Simulation summary

| Crystal | System | Theory | Ionization energy [eV] |
|---|---|---|---|
| SiO2 | (0001) film, about 9 Å thick | PBE | 8.35 |